Calculated properties

Q: What does SevenNet-0 (machine-learned potential) give for tetragonal Ca4YSe5 (calcium yttrium selenide) [I4/m]?
A: The mean atomic volume is 26 Å3/atom.

Task: estimate the PET-OMAD-S (machine-learned potential) result for tetragonal La2Rh2Bi intermetallic [P4/mbm].
Answer: elastic stiffness constant C44 26.95 GPa, ν_H 0.377, polycrystalline P-wave velocity 3.427 km/s, shear sound speed (polycrystalline) 1.523 km/s and Debye temperature from elastic constants 179.6 K

Q: What does Stillinger-Weber (force field) give for monoclinic Hg6Zn3TeS5Se3 [Cm] (pair in the far arrangement)?
A: The defect pairing energy (negative when pairing is favourable) is -0.111 eV.

Q: What does HSE06 give for a (10-10) slab of trigonal Ta4Nb5 intermetallic [P-3m1] (4.0 Å thick film)?
A: The DOS within ~0.2 eV of E_F is 1.011 states/eV per atom.